First-principles data

InGa₂Al₃As₆ (#1) by GGA-PBEsol → unit cell dimension a 4.060 Å, lattice parameter b 7.031 Å, lattice parameter c 10.74 Å, volumetric mass density 4.589 g/cc, nearest-neighbor distance averaged over all atoms 2.464 Å, average distance between As and its 4 nearest neighbours 2.487 Å
CuZnAl4 (I422) by PET-MAD-S 1.6 (machine-learned potential) → enthalpy of formation -0.05 eV per atom